Calculated properties

Compound & Symmetry & System & Functional & Remark & Surface formation energy [J/m^2] \\
\hline
Ta$_{4}$Mo$_{3}$ & R$\bar{3}$m, rhombohedral & (0001)-oriented surface, 13.1-Å-thick slab & WC & doubtful: it includes the strain energy of another functional's geometry & 3.04 \\